Computed values

Crystal, Method, Result
gallium phosphide/AlAs1−xPx (x = 0.75) heterostructure on a (001) GaP substrate, HSE06 + spin-orbit coupling, ΔEc (AlAs0.25P0.75 relative to GaP) -0.607 eV; ΔEv (GaP relative to AlAs0.25P0.75) 0.364 eV; calculated bandgap of GaP 2.218 eV; calculated bandgap of AlAs0.25P0.75 1.975 eV
Si1−xGex (x = 0.5625)/germanium heterostructure on a (001) Si0.5Ge0.5 substrate, HSE06 + spin-orbit coupling, ΔEc (Ge relative to Si0.4375Ge0.5625) 0.173 eV; ΔEv (Si0.4375Ge0.5625 relative to Ge) -0.458 eV; calculated bandgap of Si0.4375Ge0.5625 0.966 eV; calculated bandgap of Ge 0.681 eV